Simulation summary

When CO on GaN(0001) covered by Cl at three-quarters of a monolayer, counted per top Ga atom (adsorbed without dissociation, 0.95/nm²) is calculated with r²SCAN+rVV10 (remark: not checked against measurements; distant slab atoms move, so it may depend on the cell's size; the slab has an unscreened polarization field), the adsorption energy (negative if bound) is -0.26 eV.
We ran r²SCAN+rVV10//rev-vdW-DF2 on Mo(C6H6)2 adsorbed on Si-terminated tetragonal MoSi2(112) precovered with 4.8 CH3 per nm² (1.65 nm² cell) (remark: the same calculation in rev-vdW-DF2 missed its lab check on clean surfaces) and found that its adsorption energy (negative if bound) is -0.65 eV and its change in adsorption energy from the clean surface (positive if weaker) is 0.46 eV.
We ran rev-vdW-DF2//r²SCAN+rVV10 on BCl3/monolayer MoSe2, freestanding (adsorbed without dissociation, 0.66/nm²) (remark: not checked against measurements) and found that its adsorption energy (negative if bound) is -0.34 eV.
When MoOI adsorbed on Si-terminated Mo5Si3(110) is calculated with RPBE//rev-vdW-DF2 (remark: the same calculation in rev-vdW-DF2 missed its lab check), the adsorption energy (negative if bound) is -3.93 eV and the formation energy (against Mo(s), HI(g), H2O(g) and H2(g)) is -1.22 eV.
We ran RPBE//rev-vdW-DF2 on Al(CH3)3 adsorbed on Mo(110) precovered with 8.0 Cl per nm² (1.12 nm² cell) (remark: the same calculation in rev-vdW-DF2 missed its lab check on clean surfaces) and found that its adsorption energy (negative if bound) is 0.22 eV.
When N2H4 adsorbed on fluorinated bixbyite In2O3(111) with 3.4 bridging F per nm² (adsorbed without dissociation, 0.56/nm²) is calculated with ωB97M-V//r²SCAN+rVV10 (remark: not checked against measurements), the adsorption energy (negative if bound) is -1.67 eV.
We ran r²SCAN+rVV10//rev-vdW-DF2 on HBr_ad on the Al3Sc(111) facet terminated by both Al and Sc and already bearing Br adatoms at an areal density of 8.6 nm⁻² (supercell area of 1.16 nm²) (remark: the same calculation in rev-vdW-DF2 missed its lab check on clean surfaces) and found that its adsorption energy (negative if bound) is -0.22 eV.
We ran rev-vdW-DF2 on ZrBr3 adsorbed on Al-terminated D023-ZrAl3(110) (remark: this method missed its lab check) and found that its adsorption energy (negative if bound) is -3.09 eV and its formation energy (against Zr(s), HBr(g) and H2(g)) is -5.81 eV.
When NF3 on Si(110) whose top Si atoms each carry one H (adsorbed without dissociation, 0.80/nm²) is calculated with RPBE-D3//r²SCAN+rVV10 (remark: not checked against measurements; at best metastable, as a reacted form is lower in r2SCAN+rVV10), the adsorption energy (negative if bound) is -0.08 eV.
We ran r²SCAN+rVV10 in VASP on CO adsorbed on the bare (10-10) facet of Ru (adsorbed without dissociation, 1.09/nm²) (remark: this method missed its lab check; may be in another magnetic state) and found that its adsorption energy (negative if bound) is -2.09 eV.
We ran RPBE//rev-vdW-DF2 on IrF4 adsorbed on the Ir (100) facet (remark: the same calculation in rev-vdW-DF2 missed its lab check) and found that its adsorption energy (negative if bound) is -1.59 eV and its formation energy (against Ir(s), HF(g) and H2(g)) is 2.77 eV.
We ran ωB97M-V//r²SCAN+rVV10 on Mo(CO)6 adsorbed on a freestanding MoS2 monolayer with one S vacancy per 16 top-layer S sites (adsorbed without dissociation, 0.72/nm²) (remark: not checked against measurements; at best metastable, as a reacted form is lower in r2SCAN+rVV10) and found that its adsorption energy (negative if bound) is -0.55 eV.